First-principles data

The (11-20) surface of LaPd2Ga (R-3m) (8.8 Å film) was studied in WC, where its work function equals 3.82 eV.
Within r²SCAN, Mn$_{Sn}$ in Ti$_5$Sn$_3$ (P6$_3$/mcm) (1 in 12) is found to have a substitution energy of 1.68 eV.